Calculated properties

r²SCAN+U gives triclinic barium copper iridium oxide (Ba2CuIr3O12) in P-1 a magnetisation of 0.007 T and a spin polarisation at Fermi level of -34 %.

r²SCAN+rVV10 with HSE06 band edges gives interstitial Cu in SnO in Pmn21 (in the growth that favours it most) (remark: further charges may be stable) a formation energy with Fermi level at valence band top (charge +1) of -0.17 eV.